DFT results

With PET-MAD-S 1.6 (machine-learned potential), we obtain for Hf4SbAs (Cmcm) a cell volume per atom of 20.4 Å^3/atom.
With MACE-MPA-0 (machine-learned potential), we obtain for hexagonal Y3Rh2Au3 (P-62m) a cell volume per atom of 21.2 Å^3/atom.